First-principles data

Q: What does ωB97M-V//r2SCAN+rVV10 give for the reaction Zn(PMe3)* + PMe3(g) → Zn(PMe3)2* at a top Zn atom (originally bonded to 4 F and 1 O) on fluorinated wurtzite ZnO(10-10), with 11.9 F per nm² (1.34 nm² cell) (remark: not checked against measurements; a state may be metastable; the surface is metastable, as it has a lower form)?
A: The ligand-uptake reaction energy is -1.57 eV.

Q: What does RPBE//r2SCAN+rVV10 give for the reaction GaCl2* + F* + HCl(g) → GaCl3* + HF(g) at the added Ga atom (originally bonded to 6 F) on (01-12) GaF3 with one additional GaF3 unit (2.01 nm² surface cell) (remark: not checked against measurements)?
A: The ligand-uptake reaction energy is 0.00 eV.

Q: What does rev-vdW-DF2//r2SCAN+rVV10 give for the reaction Hf(NMe2)* + F* + HNMe2(g) → Hf(NMe2)2* + HF(g) at a top Hf atom (originally bonded to already come out onto the surface, 6.3 Å from its site, and has 6 F) on fluorinated (-111) surface of monoclinic HfO2 with 18.3 F atoms per nm² (1.31 nm² supercell with the surface rebuilt) (remark: not checked against measurements; the surface has many rebuilt forms, and lower ones may exist; the surface is metastable, as it has a lower form)?
A: The ligand-uptake reaction energy is 1.15 eV.

Task: estimate the HSE06-D3(BJ)//r2SCAN+rVV10 result for the reaction Ti* + F* + Al(CH3)3(g) → Ti(CH3)* + AlF(CH3)2(g) at a top Ti atom (originally bonded to 4 O and 2 F) on anatase TiO2(101) fluorinated to 10.3 F per nm² (1.16 nm² surface cell) (remark: not checked against measurements; a state may be metastable).
Answer: ligand-uptake reaction energy -0.28 eV

Q: What does ωB97M-V//r2SCAN+rVV10 give for the reaction AlH* + F* + H2(g) → AlH2* + HF(g) at a top Al atom (originally bonded to 5 F) on α-AlF3(11-20) slab (1.39 nm² surface cell) (remark: not checked against measurements)?
A: The ligand-uptake reaction energy is 2.30 eV.

Task: estimate the r2SCAN+rVV10 result for the reaction Hf* + F* + CH4(g) → Hf(CH3)* + HF(g) at the added Hf atom (originally bonded to 6 F) on (100) HfF4 with one additional HfF4 unit (1.52 nm² surface cell) (remark: not checked against measurements).
Answer: ligand-uptake reaction energy 2.38 eV

Q: What does rev-vdW-DF2//r2SCAN+rVV10 give for the reaction Ga* + F* + H2O(g) → Ga(OH)* + HF(g) at a top Ga atom (originally bonded to 3 F and 2 O) on β-Ga2O3(010) slab with a fluorinated surface holding 11.6 F per nm² (1.37 nm² surface cell) (remark: not checked against measurements; the surface is metastable, as it has a lower form)?
A: The ligand-uptake reaction energy is -0.12 eV.

Q: What does RPBE//r2SCAN+rVV10 give for the reaction Ni* + pyridine(g) → Ni(py)* (py = pyridine) at a top Ni atom (originally bonded to 5 Cl) on NiCl2 surface with (10-14) orientation (1.44 nm² surface cell) (remark: not checked against measurements)?
A: The ligand-uptake reaction energy is -0.61 eV.

Task: estimate the r2SCAN+rVV10 result for the reaction Al* + F* + HCl(g) → AlCl* + HF(g) at a top Al atom (originally bonded to 2 O and 2 F) on amorphous-phase Al2O3, θ(F) = 7.2 nm⁻² (1.11 nm² surface cell) (remark: not checked against measurements; one patch of a glass that a learned potential made; the surface is metastable, as it has a lower form).
Answer: ligand-uptake reaction energy 0.24 eV

Q: What does rev-vdW-DF2//r2SCAN+rVV10 give for the reaction LaI2* + F* + HI(g) → LaI3* + HF(g) at a top La atom (originally bonded to 9 F) on LaF3 surface with (0001) orientation (1.33 nm² surface cell) (remark: not checked against measurements)?
A: The ligand-uptake reaction energy is 0.02 eV.

Task: estimate the rev-vdW-DF2//r2SCAN+rVV10 result for the reaction Hf* + F* + Zn(C2H5)2(g) → Hf(C2H5)* + ZnF(C2H5)(g) at a top Hf atom (originally bonded to already come out onto the surface, 6.3 Å from its site, and has 6 F) on fluorinated (-111) surface of monoclinic HfO2 with 18.3 F atoms per nm² (1.31 nm² supercell with the surface rebuilt) (remark: not checked against measurements; the surface has many rebuilt forms, and lower ones may exist; the surface is metastable, as it has a lower form).
Answer: ligand-uptake reaction energy 1.06 eV

Task: estimate the RPBE//r2SCAN+rVV10 result for the reaction Ba* + F* + Hacac(g) → Ba(acac)* + HF(g) at a top Ba atom (originally bonded to 7 F) on BaF2(111) (1.48 nm² cell) (remark: not checked against measurements).
Answer: ligand-uptake reaction energy 1.04 eV

Task: estimate the RPBE//r2SCAN+rVV10 result for the reaction Zr(CH3)* + F* + CH4(g) → Zr(CH3)2* + HF(g) at a top Zr atom (originally bonded to 6 F) on (-111)-oriented β-ZrF4 surface (1.80 nm² surface cell) (remark: not checked against measurements).
Answer: ligand-uptake reaction energy 2.86 eV

Q: What does r2SCAN+rVV10 give for the reaction Hf(NMe2)3* + F* + Ga(NMe2)3(g) → Hf(NMe2)4* + GaF(NMe2)2(g) at a top Hf atom (originally bonded to 6 F) on HfF4 surface with (100) orientation (1.52 nm² surface cell) (remark: not checked against measurements; a state may be metastable)?
A: The ligand-uptake reaction energy is 0.17 eV.

Task: estimate the r2SCAN+rVV10 result for the reaction Ni(acac)* + F* + Sn(acac)2(g) → Ni(acac)2* + SnF(acac)(g) at a top Ni atom (originally bonded to 5 F) on NiF2 surface with (110) orientation (1.20 nm² surface cell) (remark: not checked against measurements; crowded by its periodic images).
Answer: ligand-uptake reaction energy 0.09 eV

Q: What does rev-vdW-DF2//r2SCAN+rVV10 give for the reaction In(acac)2* + Hacac(g) → In(acac)3* + H* (on O) at a top In atom (originally bonded to 5 O) on bare bixbyite-type In2O3(111) (1.78 nm² surface cell) (remark: not checked against measurements; a state may be metastable; crowded by its periodic images)?
A: The ligand-uptake reaction energy is -0.94 eV.